First-principles data

r2SCAN on r2SCAN+rVV10 geometries run on a free-standing (111) film of 6 cation layers cut from cubic (fluorite, Fm-3m) CeO2, 1×2 cell, bare, doped with 1 Hf for Ce per 102 Å² cell, dopants in the outermost cation layer (remark: the same calculation in r2SCAN+rVV10 missed its lab check) finished: segregation energy from the film's middle (negative if favorable) = 0.149 eV per Hf
r2SCAN on r2SCAN+rVV10 geometries run on t-ZrO₂ (101) slab in vacuum (P42/nmc, 6 cation layers), a × b × c = 3.6 × 3.6 × 5.2 Å for indexing, unterminated, 1 Hf_Zr in a 45 Å² surface cell, dopants in the surface-most cation layer (remark: the same calculation in r2SCAN+rVV10 missed its lab check) finished: segregation energy from the film's middle (negative if favorable) = 0.104 eV per Hf